DFT results

* BaCuSi (#198), neutral antisite Si on the Cu sublattice, supercell size: 24 atoms, reference: pure elements: DFT-PBEsol formation energy -0.2 eV
* Mn2AgSnSe4 (#121), Pb substitutional on Sn, sublattice concentration 1/4: DFT-r2SCAN DOS within ~0.4 eV of E_F 0.193 states/eV per atom, net spin magnetic moment per cell 0.000 μ_B, largest local spin magnetic moment μ_spin 4.316 μ_B
* GeSi2O6 (#15), vanadium substitutional on Ge, sublattice concentration 1/4: DFT-r2SCAN theoretical largest E_g near the Fermi energy 2.810 eV, theoretical energy gap between occupied and unoccupied states 0.855 eV
* MoPt2-type WPt2, Sn substitutional on W, sublattice concentration 1/9: DFT-HSE06 DOS within ~0.4 eV of E_F 0.385 states/eV per atom
* CoPtNi2 (#123): DFT-PBEsol E_form -0.1 eV/atom
* Ba5Se3STe (#44): DFT-r2SCAN E_form -2.3 eV/atom
* Ba2PrSbO6 (R-3): DFT-HSE06 largest local spin magnetic moment μ_spin 1.893 μ_B
* Ta3Al2C (#213), Be substitutional on Al, 6.25% Be-doped: DFT-HSE06 theoretical energy gap between occupied and unoccupied states 0.000 eV
* CuTiO3 (P-1), neutral Ti vacancy, 30-atom cell, from the pure elements: PET-OMat-S+D3(BJ) (machine-learned potential) formation energy 10.8 eV
* NbV2W3Mo6 (#65): DFT-HSE06 DOS within ~0.4 eV of E_F 0.425 states/eV per atom
* ZnIn4P4S (#160), (11-20)-oriented surface, 8.2 Å slab: DFT-HSE06 electron affinity (EA) 3.7 eV
* PtSeTe (#164), isolated sheet, 3L: vdW-DF-C09 theoretical bandgap energy 0.0 eV
* Ti5Co4Cu (#123), (1 0 1)-oriented surface, 11.5 Å slab: DFT-PBEsol DOS within ~0.2 eV of E_F 1.130 states/eV per atom, spin polarisation near the Fermi level 2.32 %, largest local spin magnetic moment μ_spin 0.781 μ_B
* Ti3In (#225), (1 1 0)-oriented surface, 4.6 Å slab: AM05 (remark: doubtful: the cells may differ in a second way, such as a distortion that only some of them made, so their differences needn't come from the stated change) magnetic moment per atom 0.0 μ_B/atom
* Sc2Te3 (#2), S substitutional on Te (site 1 of 6), sublattice concentration 1/24: DFT-r2SCAN lattice parameter along the a axis 7.132 angstrom, lattice parameter b 7.158 angstrom, length of lattice vector c 13.77 angstrom, average distance from the impurity site to the 4 nearest atoms 2.636 angstrom, volumetric strain based on volume per atom -1.386 %
* Ru2CoNi (#166): DFT-PBEsol DOS within ~0.2 eV of E_F 1.273 states/eV per atom, Fermi-surface average of v_F 3.548 10⁵ m/s, spin polarisation near the Fermi level -5.80 %, G_H 157.7 GPa, Hill-averaged Young's modulus 398.2 GPa, C11 522.6 GPa
* ZrPtPdIn (#216), (1 1 0)-oriented surface, 9.3 Å slab: mBEEF DOS within ~0.2 eV of E_F 0.591 states/eV per atom
* TaO2 (I41/a): DFT-HSE06 (remark: doubtful: it includes the strain energy of another functional's geometry) E_form -2.7 eV/atom
* La2Ni3PtGe4 (#21), As substitutional on Ge (site 1 of 3), sublattice concentration 1/12: SOGGA DOS within ~0.4 eV of E_F 0.622 states/eV per atom
* CsYSnCl6 (P312): DFT (LDA) (remark: doubtful) m_e* 2.02 m_0
* Ba5Bi2P (#2), Se substitutional on P, sublattice concentration 1/4: BEEF-vdW DOS within ~0.4 eV of E_F 0.647 states/eV per atom
* ScHfIr2 (#123), Ti substitutional on Sc, sublattice concentration 1/8: r²SCAN-L DOS within ~0.4 eV of E_F 0.621 states/eV per atom
* AlB5N6 (#5), (1 0 0)-oriented surface, 4.0 Å slab: HISS theoretical minimum direct energy gap 2.452 eV
* SrFe2P2 (#139), (1 0 1)-oriented surface, 3.6 Å slab: DFT-PBEsol γ_surf 1.6 J m-2
* CdN6 (#5): DFT-r2SCAN mean interatomic distance between cadmium and its 4 nearest neighbouring atoms 2.288 angstrom
* CaAlSi (#109), Ge substitutional on Si, sublattice concentration 1/10: optB88-vdW (remark: doubtful: it includes the strain energy of another functional's geometry) ΔE_sub -0.2 eV
* RbNaPb2As2 (#156), (11-20)-oriented surface, 6.4 Å slab: AM05 ionisation energy 3.2 eV
* Mg3Y2Cu (#166), Fe substitutional on Cu, sublattice concentration 1/4: DFT-r2SCAN ΔE_sub 0.8 eV
* Ta2Al (#141), (0 0 1)-oriented surface, 19.4 Å slab: r²SCAN+SOC E_vac − E_F 4.6 eV
* Sr2IrZn7 (#115): DFT-r2SCAN DOS within ~0.4 eV of E_F 0.439 states/eV per atom
* Cr2GaC (R-3m), (11-20) surface, 4.3 Å film: DFT-PBEsol γ_surf 2.7 J m-2
* NiZnAl4 (#141): DFT-HSE06 theoretical bandgap energy 0.0 eV